[r2SCAN+rVV10] Cl2 adsorbed on a free sheet of graphene, coverage 0.77 per nm², intact: shortest nonbonded Cl···C distance between adsorbate Cl and surface C = 2.94 angstrom, largest Δd(Cl-Cl) on adsorption = 0.021 angstrom